Computed values

[DFT (r2SCAN)] ScCr2Ga4 (I4/mmm, tetragonal), (101) facet, 7.8 Å thick film (remark: doubtful: the cells may be in different spin or electronic states, so their differences needn't come from the stated change): maximum local spin moment = 3.233 μB
[DFT (PBEsol)] ScCr2AlS6 (R3, rhombohedral): maximum local spin moment = 2.712 μB
[hybrid DFT (HSE06)] RbFeO6I (P312, trigonal): maximum local spin moment = 1.876 μB
[HSEsol] AgCo2NiF8 (Cmmm, orthorhombic), (010) facet, 10.2 Å thick film (remark: not the ground state): maximum local spin moment = 3.056 μB
[hybrid DFT (HSE06)] Cs2CrF6 (Fm-3m, cubic), (110) facet, 6.3 Å thick film: maximum local spin moment = 1.938 μB
[DFT (LDA)] c-silicon, substitutional cadmium, substitution level 1/54: maximum local spin moment = 0.000 μB
[DFT (r2SCAN)] MoInO4 (P21/c, monoclinic), (001) facet, 3.6 Å thick film: maximum local spin moment = 0.780 μB
[DFT (r2SCAN)] Fe2ZrO5 (Cmcm, orthorhombic): maximum local spin moment = 3.966 μB
[DFT (r2SCAN)] Ba3SrFe2O9 (P-3m1, trigonal) (remark: not the ground state): maximum local spin moment = 2.429 μB
[BEEF-vdW] SrCaZnPAs (Cmc21, orthorhombic), neutral antisite zinc on the phosphorus sublattice, simulation box of 30 atoms (remark: doubtful: the result may have an error that comes from the set-up or the analysis): maximum local spin moment = 0.115 μB
[DFT (PBEsol)] MgLa2GeO6 (R-3, rhombohedral), rhenium substituting for germanium, substitution level 1/4 (remark: doubtful: two programs disagree under PBEsol): maximum local spin moment = 1.481 μB
[HISS] corundum-type vanadium(III) oxide, (11-20) facet, 7.2 Å thick film: maximum local spin moment = 1.707 μB